According to r²SCAN, a lithium-on-zinc substitution neighboring a lithium-on-zinc substitution in ZnSe (zinc selenide) (charge 0, Cs symmetry, atom: the defect's Li with the longer distance to its nearest Se, with 3 Se as neighbours) has an on-site force constant (stiffest axis, with all other atoms held) of 4.43 eV/Å², an on-site force constant (middle axis, with all other atoms held) of 3.98 eV/Å² and an on-site force constant (softest axis, with all other atoms held) of 0.95 eV/Å².

According to r²SCAN, C on N's site next to Mg on B's site in BN (F-43m) (charge -1, C3v symmetry, atom: the defect's C, with 3 B and 1 Mg as neighbours) has an on-site force constant (stiffest axis, with all other atoms held) of 44.5 eV/Å², an on-site force constant (middle axis, with all other atoms held) of 43.5 eV/Å² and an on-site force constant (softest axis, with all other atoms held) of 39.2 eV/Å².

At the r²SCAN level, the hydrogen interstitial neighboring the hydrogen interstitial in AlAs (aluminum arsenide) (charge 0, nearly D2d symmetry, atom: one of the defect's two H, with 1 H as neighbours) shows an on-site force constant (stiffest axis, with all other atoms held) of 29.4 eV/Å², an on-site force constant (middle axis, with all other atoms held) of 1.62 eV/Å², an on-site force constant (softest axis, with all other atoms held) of 0.35 eV/Å² and a harmonic zero-point energy with H less that with D of 55 meV.

At the r²SCAN level, the fluorine interstitial neighboring a zinc-on-gallium substitution in GaN (gallium nitride) (charge 0, C1 symmetry, atom: the defect's F, with 1 N and 1 Zn as neighbours) (remark: the structure may be metastable in r2SCAN) shows an on-site force constant (stiffest axis, with all other atoms held) of 25.5 eV/Å², an on-site force constant (middle axis, with all other atoms held) of 5.09 eV/Å² and an on-site force constant (softest axis, with all other atoms held) of 1.87 eV/Å².

At the r²SCAN level, the fluorine interstitial neighboring gallium at a substitutional site in Ge (germanium) (at the measured lattice, charge 0, C1 but nearly Cs symmetry, atom: the defect's F, with 1 Ge and 1 Ga as neighbours) shows an on-site force constant (stiffest axis, with all other atoms held) of 19.5 eV/Å², an on-site force constant (middle axis, with all other atoms held) of 2.84 eV/Å² and an on-site force constant (softest axis, with all other atoms held) of 0.61 eV/Å².

According to r²SCAN, Ga on In's site next to interstitial O in bixbyite In2O3 (Ia-3) (charge +1, C1 symmetry, atom: the defect's O, with 1 O, 1 Ga and 1 In as neighbours) has an on-site force constant (stiffest axis, with all other atoms held) of 35.2 eV/Å², an on-site force constant (middle axis, with all other atoms held) of 10.9 eV/Å² and an on-site force constant (softest axis, with all other atoms held) of 2.99 eV/Å².

According to r²SCAN, Ti on Hf's site next to interstitial O in HfO2 (Pca21) (charge 0, at a 3-fold site of O, C1 symmetry, atom: the defect's O, with 1 O, 1 Ti and 2 Hf as neighbours) (remark: the structure may be metastable in r2SCAN) has an on-site force constant (stiffest axis, with all other atoms held) of 30.8 eV/Å², an on-site force constant (middle axis, with all other atoms held) of 12.0 eV/Å² and an on-site force constant (softest axis, with all other atoms held) of 6.49 eV/Å².

According to r²SCAN, an oxygen-on-phosphorus substitution neighboring an oxygen-on-phosphorus substitution in InP (indium phosphide) (charge 0, C2v symmetry, atom: the other of the defect's two O, with 3 In as neighbours) has an on-site force constant (stiffest axis, with all other atoms held) of 8.70 eV/Å², an on-site force constant (middle axis, with all other atoms held) of 7.32 eV/Å² and an on-site force constant (softest axis, with all other atoms held) of 2.00 eV/Å².